Q: What does GGA-PBE give for scheelite-type KTcO4 [I41/a] (at 12 GPa)?
A: The lowest q = 0 optical phonon frequency ν_opt (minus sign if imaginary) is 83.83 cm^-1.

Q: What does r²SCAN give for ordered Si0.5Ge0.125Sn0.375 [Cmm2] (+1.6% equibiaxial strain in (001), other strain components zero)?
A: The average DOS within approximately ±0.2 eV of the Fermi level is 0.014 states/eV per atom, the energy difference ΔE with respect to the unstrained lattice is 5.926 meV atom⁻¹ and the average in-plane stress (σxx + σyy)/2 (tensile > 0) is 2.328 GPa.

Task: estimate the GGA-PBEsol result for a nanosheet of BiTeCl (bismuth tellurochloride) (uniaxially strained by +0.8% along a shortest lattice vector) (remark: doubtful).
Answer: ionization potential (IP) 5.90 eV

Q: What does MACE-MPA-0 (machine-learned potential) give for ScCrFeCoO6 [R3] (shear strain of +1.5% between the [1-100] and [0001] directions)?
A: The energy difference ΔE with respect to the unstrained lattice is 0.634 meV atom⁻¹ and the shear stress τ is 1.283 GPa.